Computed values

[HSE] columbite-type MgV2O6: calculated direct gap Eg^dir = 3.61 eV
[r²SCAN+rVV10] ZnSn2 (I4/mcm, no. 140): total magnetic moment per atom = 0.00 Bohr magnetons per atom
[r²SCAN+rVV10] Ho2Rh5B4 (Fmmm, no. 69) (remark: 4f moments left out): total magnetic moment per atom = 0.00 Bohr magnetons per atom
[r²SCAN] La2HgS4 (C2/m, no. 12): G = 17 GPa, modulus of elasticity = 45 GPa